Simulation summary

[PBEsol+SOC] NaLuRuH6 [F-43m, #216], +4.5% shear strain between [110] and [001]: calculated E_g = 2.48 eV
[PBEsol+DMFT] Ti2TaAl [Fm-3m, #225]: calculated E_g = 0.00 eV